DFT results

r²SCAN gives KCdZn$_2$B$_2$O$_6$F (P$\bar{3}$1c) (300 K) an isotopically pure lattice thermal conductivity of 1.9 W/m·K and a specific-heat-weighted anharmonic phonon linewidth in percent of frequency of 4.8.
r²SCAN predicts that Na2Ca3B5O8(SO4)2(OH)2Cl (C2/c) (at 300 K) has an isotopically pure lattice thermal conductivity of 1.5 W/m·K, a lattice contribution to the thermal diffusivity of 0.65 mm²/s and a specific-heat-weighted anharmonic phonon linewidth in percent of frequency of 3.4.